Sr3Pt4Zn4 (space group C2/m) was studied in r²SCAN, where its mean density of states in a window of roughly ±0.4 eV centred on EF equals 0.326 states/eV per atom.
Ga substituting for Al (site 3 of 4) in NbMoCoAl9 (space group P312) (1 in 27) was studied in mBEEF, where its mean density of states in a window of roughly ±0.4 eV centred on EF equals 0.572 states/eV per atom.
CoCu4Pt2 (space group Immm, #71) was studied in PBEsol, where its B0 equals 206 GPa.
Within r²SCAN, a neutral Ga-on-Al antisite in Ga3AlNAs3 (space group Pmm2) (32-atom cell, from the pure elements) is found to have a defect formation energy of 0.97 eV.
Within HSE06, the (100) surface of BaMnP2Rh (space group I-4m2, #119) (7.8 Å film) is found to have a net magnetization of 0.63 μB/atom.
Within AM05, BiRh4Sb3Sr2 (space group C222, #21) is found to have a mean density of states in a window of roughly ±0.4 eV centred on EF of 0.670 states/eV per atom.
The (100) surface of MgRh2Zn2 (space group P4/mbm) (3.4 Å film) was studied in r2SCAN+SOC, where its mean density of states in a window of roughly ±0.2 eV centred on EF equals 0.473 states/eV per atom.
The (001) surface of Br3CsZn (space group C2/m, #12) (11.6 Å film) was studied in GAM, where its theoretical Eg equals 3.88 eV.
Within PET-OMat-S (machine-learned potential), CdLiMgScTe4 (space group C2, #5) is found to have a cell volume per atom of 34.8 Å³ per atom.
Within r²SCAN, Br4CsLi2Rb (space group Imm2, #44) is found to have a cell volume per atom of 33.2 Å³ per atom.
Vac_Hf[0] in HfN6Ta5 (space group P-3m1, #164) (48-atom cell) was studied in HSE03, where its mean density of states in a window of roughly ±0.4 eV centred on EF equals 0.251 states/eV per atom.
Within PBEsol, Y_Hf in C2HfNb2 (space group C2/m, #12) (1 in 7) is found to have a ΔE_sub of 1.09 eV.
Si substituting for Al (13-fold site) in Rh2CuAl8 (space group C2/m) (1 in 24) was studied in r²SCAN, where its ΔE_sub equals 0.37 eV.
Within PBEsol, the (010) surface of AlRu3Sc2 (space group Cmmm, #65) (13.1 Å film) is found to have a mean density of states in a window of roughly ±0.2 eV centred on EF of 0.933 states/eV per atom.
The (010) surface of IrAl3 (space group Cmcm) (9.5 Å film) was studied in HSE06 (remark: doubtful: it includes the strain energy of another functional's geometry), where its specific surface energy equals 1.58 J/m2.
A neutral Hf vacancy (site 1 of 3) in Hf3S4Te2 (space group P3m1) (36-atom cell) was studied in r2SCAN+D3(BJ) (remark: doubtful: the cell, or its vacuum, may be too small for this result), where its mean radial shift ⟨Δr⟩ of the defect's first neighbours (negative if inward) equals -0.042 Å and its maximum atomic displacement in the host lattice equals 0.391 Å.
Within SevenNet-0+D3(BJ) (machine-learned potential), AlBaGaO4 (space group P6_3, #173) (remark: doubtful: the cell and its end members may not have kept one structure) is found to have a ΔE_mix vs. P6322 BaAl2O4 and P6322 BaGa2O4 of 2.334 meV atom⁻¹.
The (100) surface of Al4Ge2La2Rh (space group I4/mmm, #139) (8.5 Å film) was studied in PBEsol, where its mean density of states in a window of roughly ±0.2 eV centred on EF equals 0.585 states/eV per atom.
Si6Sn (space group Cm, #8) was studied in HSE06, where its theoretical largest eigenvalue gap in the neighborhood of the Fermi level equals 0.406 eV and its theoretical HOMO-LUMO energy gap ΔEHL equals 0.406 eV.
Rh_Ir (site 1 of 2) in Co3Ir3NbW (space group Amm2, #38) (1 in 12) was studied in r²SCAN, where its lattice parameter along the a axis equals 4.310 Å, its lattice parameter b equals 5.407 Å, its cell parameter along the c axis equals 9.213 Å, its avg. dopant–NN distance (12 neighbors) equals 2.671 Å and its ΔV/V (per-atom volumes) equals -0.143 %.
A vanadium substitutional on Ag in Ag2O3 (silver(III) oxide) (space group Fdd2, #43) (1 in 12) was studied in HSE06 (remark: doubtful: the cell isn't fully relaxed), where its theoretical largest eigenvalue gap in the neighborhood of the Fermi level equals 1.073 eV and its theoretical HOMO-LUMO energy gap ΔEHL equals 0.522 eV.
Zr2ScIr6Co3 (space group C2/m) was studied in r²SCAN, where its mean Zr–neighbor distance (12 nearest neighbors) equals 2.771 Å and its mean Sc–neighbor distance (12 nearest neighbors) equals 2.762 Å.
Within r²SCAN, Vac_O[0] (site 1 of 4) in Fe2P2O7 (ferrous pyrophosphate) (space group P2_1/c, #14) (44-atom cell, from the pure elements) is found to have a defect formation energy of 4.04 eV.
The (100) surface of GeTi5 (space group Cmmm, #65) (7.8 Å film) was studied in PBEsol, where its theoretical Eg equals 0.00 eV.